Calculated properties

According to transition-state theory on r²SCAN+rVV10, the reaction Mo(NtBu)2(NMe2)2 → Mo(NtBu)2(NMe2)* + NMe2* (Mo(NtBu)2(NMe2)2 = bis(tert-butylimido)bis(dimethylamido)molybdenum) at a full inhibitor layer of trimethoxy(propyl)silane (bound by Si(nPr)(OMe)3 → SiC5H13O2* + CH3O*; 1.7 per nm²), less one molecule per cell, on pristine (100) surface of TiN (lateral cell area 1.78 nm², under 10 Pa of gas) (remark: not checked against measurements; from a constrained structure, not a true saddle; with estimated vibrations) has a log10 of the frequency factor for reaction of the adsorbed molecule in s⁻¹ at 250 °C of 13.1 and a decadic logarithm of the rate coefficient in s⁻¹ for reaction out of the adsorbed state at 250 °C of -2.0.